crystal & space group & case & functional & remark & formation energy E_f [eV] \\
\hline
CuNi3Ti2 & P-3m1, No. 164 & neutral point defect Vac_Cu, 36-atom host supercell, chemical potentials taken from the elemental phases & hybrid DFT (HSE06) & doubtful: it includes the strain energy of another functional's geometry & 1.85 \\